Calculated properties

formula; symmetry; case; method; migration barrier for Ca by vacancies [eV]
monoclinic CaGa2O4; P21/m; ion: Ca, by: vacancy, directions: 1; r2SCAN (on a learned potential's structures, which DFT didn't relax again where its forces were small, with any size correction from that potential's own relaxations); 0.47
trigonal SrCa2N2; P-3m1; ion: Ca, by: vacancy, directions: 1; r2SCAN (on a learned potential's structures, which DFT didn't relax again where its forces were small, with any size correction from that potential's own relaxations); 0.67